DFT results

1. CaSc2Si2O8 (P-3c1), -1.6% biaxial strain in the (0001) plane: rigid-ion Morse (force field) elastic strain energy 3.957 meV/atom, average in-plane normal stress (+ tensile, − compressive) -2.661 GPa
2. Pb3ZrTi2O9 (No. 8): PBEsol V/N 13 Å3/atom
3. YFe2 (No. 194), (0001) plane strained biaxially by +2.25%: LAK net magnetization 1.2 μ_B/atom [experiment: unstrained YFe2 (Fd-3m): saturation moment per atom = 0.97 μB]
4. Ta3SnS6 (No. 193), (0001) plane strained biaxially by -3%: PW91 theoretical bandgap 0.0 eV
5. ordered Ga0.2Al0.8P0.2As0.8 (No. 160): PBE E_f -0.5 eV per atom
6. Re2S4Cl5 (P1): rev-vdW-DF2 V/N 26 Å3/atom
7. Mg2Si (Fm-3m): PET-OMAD-S (machine-learned potential) modulus of rigidity (Hill average) 40.95 GPa, E_Hill 97.18 GPa, elastic tensor component C11 107.3 GPa, elastic tensor component C12 23.81 GPa, elastic tensor component C44 40.43 GPa, Poisson's ratio (Hill) 0.186 [experiment: shear modulus = 47.6 GPa (Voigt average from measured stiffnesses), Young's modulus = 120 GPa (antifluorite), C11 = 121 GPa (single crystal, 298 K, adiabatic), C12 = 22 GPa, C44 = 46.4 GPa, Poisson's ratio = 0.18]
8. BaSrTi2O6 (Amm2), +2.4% biaxial strain in the (001) plane: r2SCAN (remark: without LO-TO splitting) top zone-centre optical mode 654 1/cm